indium aluminum arsenide In<sub>4</sub>AlAs<sub>5</sub> [R3m, No. 160], (11-20) surface plane, d<sub>slab</sub> = 8.5 Å
functional: DFT-PBEsol
E<sub>vac</sub> − E<sub>VBM</sub>: 5.03 eV

B20 iron monosilicide, (001) surface plane, d<sub>slab</sub> = 6.6 Å
functional: DFT-PBEsol
remark: doubtful
mean nearest-neighbour (NN) spacing: 2.290 Å
geometric slab thickness excluding atomic radii: 5.153 Å
minimum interatomic distance: 2.277 Å